First-principles data

Ga3PAsSb (space group Imm2, orthorhombic) by GGA-PBEsol => lowest optical phonon at the zone centre (negative if imaginary) 56.37 cm⁻¹